First-principles data

1. LiNaAl2Se4 [I-42m]: DFT (PBEsol) calculated smallest direct gap 1.930 eV
2. monoclinic Bi2InSe4Cl [C2/m]: vdW-DF3-opt2 volume 26.2 Å³ per atom
3. rhombohedral AgCu3S2 [R-3m]: hybrid DFT (HSE06) density of states within about 0.2 eV of the Fermi level 0.029 states/eV per atom
4. trigonal SiSn [P3m1]: DFT-LDA shear modulus (Hill average) 43.06 GPa, Young's modulus (Hill average) 106.2 GPa, elastic constant C11 129.8 GPa, elastic constant C12 40.47 GPa, elastic constant C13 28.22 GPa
5. trigonal Mg3Hg3S4Se2 [P3m1]: DFT (r2SCAN) shear modulus (Hill average) 16.47 GPa, Young's modulus (Hill average) 44.95 GPa, elastic constant C11 78.75 GPa, elastic constant C12 47.07 GPa, elastic constant C13 39.50 GPa
6. rhombohedral PbSi8C [R3m]: DFT (PBEsol) lowest optical phonon at the zone centre (negative if imaginary) 35.54 cm⁻¹
7. orthorhombic Hg4SSe3 [Pmm2]: hybrid DFT (HSE06) volume 28.6 Å³ per atom
8. hexagonal WSi2, -1% [0001] uniaxial strain: SCAN onset of strong absorption (10 per μm) 1.387 eV, reflectance at 589 nm 54.04 %, refractive index at 589 nm 5.833, extinction coefficient at 589 nm 2.018, refractive index at 193 nm 2.554, extinction coefficient at 193 nm 3.649 [expt.: unstrained WSi2 (C11b, I4/mmm): refractive index 3.369 (single crystal, at 400 nm, along c, reflectivity and ellipsometry)]
9. monoclinic TaNbIr10 [C2/m]: hybrid DFT (HSE06) (remark: without LO-TO splitting) highest zone-center phonon frequency 232 cm⁻¹
10. hexagonal Ni2Cu2InSn [P-6m2]: PET-OMat-S (machine-learned potential) shear modulus (Hill average) 22.61 GPa, Young's modulus (Hill average) 63.85 GPa, elastic constant C11 166.9 GPa, elastic constant C12 146.6 GPa, elastic constant C13 60.18 GPa, elastic constant C33 223.7 GPa
11. tetragonal AgAuZnSiS4 [I-4]: hybrid DFT (HSE06) mean electron effective mass 0.21 electron masses
12. monoclinic SnGeSSe [P21/m], (001) in-plane biaxial strain of +2%, no out-of-plane cell relaxation: r2SCAN+rVV10 energy relative to the unstrained cell 4.959 meV/atom, mean in-plane stress, positive in tension 1.685 GPa
13. cubic HfMnIrSn [F-43m]: PBE0 calculated band gap 1.96 eV
14. alpha-AgGaO2 [R-3m], +0.8% uniaxial strain along [0001]: HSE06+BSE refractive index at 589 nm with excitons 2.525
15. tetragonal Al4As3Sb [I-42m]: MACE-MPA-0+D3(BJ) (machine-learned potential) longitudinal speed of sound in a polycrystal 5.591 km/s, transverse speed of sound in a polycrystal 2.862 km/s, elastic Debye temperature 331.1 K
16. tetragonal Y2TiIrSi2 [P-4m2]: PET-OMat-S (machine-learned potential) elastic constant C44 54.50 GPa, Poisson's ratio (Hill average) 0.286, longitudinal speed of sound in a polycrystal 5.082 km/s, transverse speed of sound in a polycrystal 2.783 km/s, elastic Debye temperature 343.9 K
17. monoclinic Pd4CuAg [C2/m]: PBEsol+DMFT largest lasting moment of a d shell in the paramagnet 0.081 μB, largest instantaneous moment of a d shell 0.640 μB, mass enhancement of the quasiparticles 1.113
18. WMo2Te6 [C2/m]: SCAN+rVV10 (remark: doubtful: the average over energy may be far from the value at the Fermi level itself, and can even change the other way) density of states within about 0.2 eV of the Fermi level 0.543 states/eV per atom
19. BaGa2GeO6 [R-3], R-3 order with 33% unlike pairs: MACE-MPA-0 (machine-learned potential) formation energy -2.11 eV per atom
20. monoclinic TaTiW4 [C2/m], -1.6% [010] uniaxial strain: EAM (force field) volume 16.3 Å³ per atom
21. monoclinic ScBi3Ru2O9 [C2/m], under 10 GPa pressure: DFT (r2SCAN) longest distance from Bi to its first shell of neighbours 3.005 Å, change in volume -5.773 %
22. orthorhombic Ni2SbAsO8 [Imm2]: SevenNet-0 (machine-learned potential) lowest optical phonon at the zone centre (negative if imaginary) 94.63 cm⁻¹
23. trigonal Mg3HgZn4Se8 [P3m1], -3% biaxial strain parallel to (0001): hybrid DFT (HSE06) calculated band gap 1.45 eV
24. orthorhombic Ga5NAs4 [Imm2]: revTPSS (remark: doubtful: it includes the strain energy of another functional's geometry) formation energy -0.22 eV per atom